Formula, Symmetry, Theory, Threshold energy for interband transitions to give ε″ = 1 (most conductive or averaged polarisation) [eV], Lowest plasmon energy (best-conducting or mean polarization) [eV]
cubic CsInI3, "Pm-3m, No. 221", "r²SCAN+rVV10, for the best-conducting or the mean polarisation", 2.22, 1.30